Simulation summary

barium yttrium palladium oxide (BaY₂PdO₅) (space group P4/mbm)
functional: HSEsol
formation energy from the elements: -2.9 eV/atom

AsSe₂ (space group C2)
functional: r2SCAN+rVV10
formation energy from the elements: -0.1 eV/atom